Calculated properties

[r2SCAN meta-GGA] hexagonal tantalum nitride (TaN) in P-6m2, No. 187, cleavage along the (10-11) plane, WC-type, cleaved between atomic layers 1.59 Å apart to give Ta- and N-terminated surfaces (remark: not checked against measurements; r2SCAN probably overstates the clean faces' magnetism): relaxed W_sep (1×1 cell, total for the two surfaces) = 6.52 J/m2, ideal work of separation W_sep to create two unrelaxed surfaces = 6.92 J/m2, ideal cleavage strength (rigid separation) = 61.9 GPa, crack opening at the maximum of the traction–separation curve = 0.54 Å, unrelaxed cleavage energy per broken bond = 1.63 eV
[DFT (PBEsol)] cubic iron (Fe) in Im-3m, No. 229, cleavage along a (100) plane decorated with H interstitials, H coverage 3.22 atoms nm⁻² or 1 per 4 primitive 1×1 cells, no net cell charge, cleavage through a 1.39 Å interlayer gap (remark: not checked against measurements): relaxed work of separation W_sep (both surfaces combined) = 5.79 J/m2
[HSE06 on r2SCAN geometries] SrTiO3 in Pm-3m, cleavage on the (110) plane, cubic perovskite structure, with a stepped cut in a cell of 5.52 × 7.81 Å (remark: not checked against measurements; in r2SCAN the structure is unstable, or nearly so, even before it's strained; may depend on the slab's thickness): relaxed cleavage energy (sum over both faces, most stable structure found in r2SCAN) = 2.22 J/m2
[r2SCAN+rVV10 on r2SCAN geometries] cubic iridium (Ir) in Fm-3m, No. 225, (111) cleavage with Mn replacing Ir atoms at the fracture plane, Mn coverage 3.91 atoms nm⁻² or 1 per 4 primitive 1×1 cells, no net cell charge, cleavage through a 2.22 Å interlayer gap (remark: not checked against measurements): relaxed work of separation W_sep (both surfaces combined) = 5.79 J/m2
[HSE06 on r2SCAN geometries] cubic beryllium telluride (BeTe) in F-43m, No. 216, cleavage along the (100) plane, fracture surfaces ending in Be and Te layers respectively, originally 1.42 Å apart (remark: not checked against measurements; the clean faces are a reconstruction, which may need heat to form; may depend on the slab's thickness): relaxed W_sep (1×1 cell, total for the two surfaces) = 3.44 J/m2
[r2SCAN+rVV10 on r2SCAN geometries] hexagonal ruthenium (Ru) in P6_3/mmc, No. 194, (0001) cleavage with Ta replacing Ru atoms at the fracture plane, Ta coverage 3.95 atoms nm⁻² or 1 per 4 primitive 1×1 cells, no net cell charge, cleavage through a 2.13 Å interlayer gap (remark: not checked against measurements): relaxed work of separation W_sep (both surfaces combined) = 6.49 J/m2